Computed values

## CoNi2Si6 [P-3m1], +0.75% biaxial strain in the (0001) plane
PBE results
relative change in the (0001) interplanar spacing: -0.351 %

## Pd₆GeSi₂ [P-62m], (0001) plane strained biaxially by +1%
r2SCAN results
relative change in the (0001) interplanar spacing: -1.881 %

## SnGe₂Si₅ [P3m1], (0001) plane strained biaxially by -0.8%
r2SCAN results
relative change in the (0001) interplanar spacing: 0.312 %

## RuIr [P-6m2], (0001) plane strained biaxially by -1.2%
PBE results
relative change in the (0001) interplanar spacing: 0.789 %

## CrNbCSi [R3m], -1.6% biaxial strain in the (0001) plane
PBEsol results
relative change in the (0001) interplanar spacing: 1.385 %

## Ga₂PAs [P3m1], (0001) plane strained biaxially by -1.5%
PBEsol results
relative change in the (0001) interplanar spacing: 0.595 %

## yttrium monoaluminate [R-3c], (0001) plane strained biaxially by +2%
PBE results
relative change in the (0001) interplanar spacing: -0.901 %

## TaWO₄ [P-6m2], (0001) plane strained biaxially by +1.5%
rVV10 results
relative change in the (0001) interplanar spacing: -0.823 %

## Ge3Bi2Te6 [R3m], -0.5% biaxial strain in the (0001) plane
r2SCAN+rVV10 results
relative change in the (0001) interplanar spacing: 0.550 %

## Ti₃C₂Ge [P6₃/mmc], (0001) plane strained biaxially by +1.5%
PBEsol results
relative change in the (0001) interplanar spacing: -0.831 %

## SnHfO₃ [R-3], (0001) plane strained biaxially by +1.5%
r2SCAN+rVV10 results
relative change in the (0001) interplanar spacing: -1.607 %

## 4H-zinc monosulfide, (0001) plane strained biaxially by -1.6%
PBEsol results
relative change in the (0001) interplanar spacing: 1.040 %

## Pb₃SiS₈ [R-3m], (0001) plane strained biaxially by +0.8%
LDA results
relative change in the (0001) interplanar spacing: -0.447 %

## Al₂SeS [P-6m2], (0001) plane strained biaxially by +4.5%
PBE+D3(BJ) results
relative change in the (0001) interplanar spacing: -2.559 %

## Co₂PdNi₄ [R-3m], (0001) plane strained biaxially by +2.4%
PBE results
relative change in the (0001) interplanar spacing: -1.480 %

## hexagonal BaTiO3 [P63/mmc], -1% biaxial strain in the (0001) plane
PBE results
relative change in the (0001) interplanar spacing: 0.532 %